DFT results

Q: What does LAK on r²SCAN geometries give for an In atom (bonded to 5 O; to 6 O without the defect; 3.44 Å from the defect) at interstitial H (charge +1; as a hydroxyl; nearest metals Zn at 2.4 Å, In at 2.6 Å, Zn at 2.8 Å, In at 2.9 Å and In at 2.9 Å) in amorphous In-Zn-O with In:Zn = 2:1 (remark: such values missed their lab check, which had only other elements; a learned potential made the glass)?
A: The ¹¹⁵In quadrupolar coupling constant C_Q is -195 MHz.

Task: estimate the RPBE at r²SCAN's lattice result for the Zr(Al)-Si(Al) associate in alpha-alumina (C3 geometry, q = 0).
Answer: average Si–O bond length over 3 bonds to the defect Si 1.729 Å

Q: What does LAK on r²SCAN geometries give for an O atom (bonded to 1 Ga and 2 Zn; 3.14 Å from the defect) at an O vacancy with one H 4.0 Å away (charge -1; as H on metal; the missing O was bonded to 2 Ga and 2 Zn; the metals nearest to the vacant site are Ga at 1.3 Å, Zn at 1.8 Å, Zn at 2.1 Å, Zn at 3.2 Å and Zn at 3.4 Å) in amorphous Ga-Zn oxide (Ga:Zn = 1:1) (remark: such values missed their lab check; a learned potential made the glass; metals trap two of the electrons)?
A: The NQCC C_Q for ¹⁷O is 4.52 MHz.

Q: What does ωB97X-D3(BJ) give for the reactant-side complex (gas-phase protolysis, WO(OH)Cl3 + H2O → WO(OH)2Cl2 + HCl) (calculated as a singlet)?
A: The H–Cl distance (bond formed in the reaction) is 2.76 Å and the Mayer bond index of the H-Cl bond that the reaction creates is 0.00.

Task: estimate the rev-vdW-DF2 result for adsorbed atomic I on Si-terminated Mo3Si(110) precovered with 8.9 × 10¹⁴ Cl atoms/cm² (simulation cell of 1.35 nm² in the surface plane) (remark: this method missed its lab check on clean surfaces; the layer rearranges into a higher form than its reference, and a lower one may exist).
Answer: energy of adsorption (negative = exothermic) -1.16 eV and ΔE_ads relative to the clean surface (positive = weaker adsorption) 1.40 eV

Task: estimate the r²SCAN molecular dynamics result for the recoil ejection of SiF(OH) from the surface of SiO2(0001) (α-quartz) with 9.7 geminal silanols/nm², post-modified with 0.7 HF/nm² (18.82 eV kick of the SiF(OH) group as a whole away from the surface along its normal, attached through 2 Si-O bonds, Si 3.17 Å below the topmost atom, 1.44 nm² cell at 0 K, one trajectory, fragment = kicked atoms with any co-departing ligands, minus dropped ones) (remark: may be off, as the trajectory didn't conserve energy well).
Answer: kinetic energy of the departing fragment along the surface normal at t = 7.22 fs 15.92 eV, kinetic energy of the departing fragment along the surface normal at t = 14.74 fs 11.29 eV, kinetic energy of the departing fragment along the surface normal at t = 24.45 fs 6.44 eV, kinetic energy of the departing fragment along the surface normal at t = 38.94 fs 2.28 eV, kinetic energy of the departing fragment along the surface normal at t = 62.89 fs 0.87 eV and kinetic energy of the departing fragment along the surface normal at t = 95.36 fs 0.57 eV

Q: What does ωB97M-V/SMD//B3LYP-D4 give for the first transition state in the aqueous cleavage of the Si-C bond of Si(CH3)(OH)2-CH3 (a cluster model of a low-k organosilicate) by acid hydrolysis with H3O⁺ (3 further explicit waters, etchant at 1 mol/L, dissociative path; at this point: Si-C breaks and H transfer)?
A: The Wiberg index of the scissile Si–C bond to the leaving group is 0.46, the intrinsic atomic orbital partial charge on the central silicon atom is 1.78 e and the partial charge on the leaving carbon from intrinsic atomic orbital analysis is -0.92 e.

Task: estimate the r²SCAN on HSE06 geometries result for Cd on Ga's site next to Si on Ga's site in wurtzite GaN in P63mc (charge +1, spin 1/2, about C1 symmetry, nucleus: Ga with 4 N at 1.93 to 1.95 Å, 1.95 Å from the atom with the most spin, the lower in isotropic coupling's size of 2 such).
Answer: ⁶⁹Ga nuclear quadrupole coupling eQV_zz/h 12.0 MHz and net unpaired spin inside the atomic Voronoi polyhedron -0.005 electrons